Simulation summary

## SiO$_2$(101) (α-cristobalite, single SiOH: 4.9 nm⁻²), N atom (in C6H18HfN3; bonded to 2 C and Hf; one of 2 alike) of the adsorbed product of the step O-Hf(NEtMe)3* + NH3 → O-Hf(NH2)(NEtMe)2* + HNEtMe (earlier: Hf(NEtMe)4 binds at O-H and loses NEtMe as HNEtMe), coverage 0.61 per nm²
r2SCAN+rVV10 results
remark: the product may have lower forms
minimum bond distance r$_{min}$(N–C): 1.45 Å
maximum bond distance r$_{max}$(N–C): 1.46 Å
d(N–Hf): 2.01 Å
height relative to the topmost heavy atom of the surface before adsorption: 2.6 Å

## amorphous HfO2 with 6.7 OH per nm², N atom (in C8H25HfN4; bonded to 2 C and Hf, and to Hf of the surface) of reacted Hf(NMe2)4 (turned into C8H25HfN4 (with H from the slab, on Hf and O)), coverage 0.84 per nm²
r2SCAN+rVV10 results
remark: one small patch, and a learned potential made the glass; other products may be lower
minimum bond distance r$_{min}$(N–C): 1.47 Å
maximum bond distance r$_{max}$(N–C): 1.48 Å
d(N–Hf): 2.22 Å
distance from adsorbate N to the bonded surface Hf atom: 2.42 Å
height relative to the topmost heavy atom of the surface before adsorption: -0.8 Å

## clean Ru(0001) surface, N atom (in C6H18N3Sn; bonded to 2 C and Sn, and to Ru of the surface; one of 2 alike) of reacted Sn(NMe2)4 (split into C6H18N3Sn (on Ru) and C2H6N (on Ru)), coverage 0.99 per nm²
r2SCAN+rVV10 results
remark: other products may be lower
minimum bond distance r$_{min}$(N–C): 1.46 Å
maximum bond distance r$_{max}$(N–C): 1.47 Å
d(N–Sn): 2.19 Å
distance from adsorbate N to the bonded surface Ru atom: 2.24 Å
height relative to the topmost heavy atom of the surface before adsorption: 2.3 Å

## bare Mo(110), N atom (in C2H5N; bonded to 2 C, and to 2 Mo of the surface) of the adsorbed product of the step NMe2* → MeN=CH2* + H* (earlier: NMe2 is adsorbed alone), coverage 0.89 per nm²
r2SCAN+rVV10 results
remark: the product may have lower forms
minimum bond distance r$_{min}$(N–C): 1.45 Å
maximum bond distance r$_{max}$(N–C): 1.46 Å
distance from N to the nearest surface Mo atom: 2.10 Å
longest adsorbate–surface N–Mo bond: 2.20 Å
height relative to the topmost heavy atom of the surface before adsorption: 1.7 Å

## bare α-Al$_2$O$_3$ (0001) substrate, N atom (bonded to 2 C and Zr) of intact adsorbed Zr(NEtMe)4, coverage 0.73 per nm²
r2SCAN+rVV10 results
minimum bond distance r$_{min}$(N–C): 1.45 Å
maximum bond distance r$_{max}$(N–C): 1.46 Å
d(N–Zr): 2.12 Å
height relative to the topmost heavy atom of the surface before adsorption: 4.0 Å